HSE06 run on NpHI2 (space group Cm) finished: calculated minimum direct energy gap = 2.98 eV
HSE06 run on Ag₂UO₁₀P₂ (space group C2/m) finished: calculated minimum direct energy gap = 2.30 eV, calculated band gap in the presence of spin-orbit coupling = 2.18 eV